Computed values

the study of adsorption in HSE06+D4 (starting from r²SCAN's structures) gives the (11-1) face of monoclinic BeP2 (C2/c) an adsorption energy of O by HSE06+D4 of -0.38 eV, an adsorption energy of S by HSE06+D4 of -0.28 eV and an adsorption energy of O less that of S by HSE06+D4 of -0.091 eV.
the study of adsorption in HSE06+D4 (starting from r²SCAN's structures) gives the (100) surface of SmNbSi (P4/nmm) an adsorption energy of O by HSE06+D4 of -3.232 eV.
the study of adsorption in HSE06+D4 (starting from r²SCAN's structures) predicts that the (112) face of orthorhombic Nb2CuSi2 (Immm) has an adsorption energy of O by HSE06+D4 of -1.572 eV.
the study of adsorption in HSE06+D4 (starting from r²SCAN's structures) gives the (101) face of tetragonal Ti2Ni2Ga (P42/mnm) an adsorption energy of O by HSE06+D4 of -1.83 eV, an adsorption energy of N by HSE06+D4 of -2.00 eV and an adsorption energy of N less that of O by HSE06+D4 of -0.18 eV.
the study of adsorption in HSE06+D4 (starting from r²SCAN+rVV10's structures) predicts that the (116) surface of In2AlAs3 (I-4m2) has an adsorption energy of O by HSE06+D4 of 0.27 eV, an adsorption energy of S by HSE06+D4 of -0.29 eV and an adsorption energy of O less that of S by HSE06+D4 of 0.557 eV.
the study of adsorption in HSE06+D4 (starting from r²SCAN's structures) gives the (10-1) face of monoclinic TiTa5C6 (C2/m) an adsorption energy of O by HSE06+D4 of 0.01 eV.
the study of adsorption in HSE06+D4 (starting from r²SCAN's structures) gives the (110) face of cubic ScNi2Ge (Fm-3m) an adsorption energy of O by HSE06+D4 of -2.01 eV.
the study of adsorption in HSE06+D4 (starting from r²SCAN's structures) gives the (211) surface of Ta4CoBe (P4/mcc) an adsorption energy of O by HSE06+D4 of -2.95 eV.
the study of adsorption in HSE06+D4 (starting from r²SCAN's structures) gives the (0001) surface of ZrTi2Ni9 (R-3m) an adsorption energy of O by HSE06+D4 of -1.12 eV, an adsorption energy of N by HSE06+D4 of -0.43 eV and an adsorption energy of N less that of O by HSE06+D4 of 0.70 eV.
the study of adsorption in HSE06+D4 (starting from r²SCAN's structures) gives the (0001) face of Zr2InN MAX phase an adsorption energy of O by HSE06+D4 of -3.441 eV.
the study of adsorption in HSE06+D4 (starting from r²SCAN+rVV10's structures) predicts that the (010) face of monoclinic Cu2CdSnTeS3 (Cm) has an adsorption energy of O by HSE06+D4 of 1.87 eV, an adsorption energy of S by HSE06+D4 of 0.12 eV and an adsorption energy of O less that of S by HSE06+D4 of 1.747 eV.
the study of adsorption in HSE06+D4 (starting from r²SCAN's structures) gives the (001) face of tetragonal Sc2RhIn (P4/mmm) an adsorption energy of O by HSE06+D4 of -2.91 eV.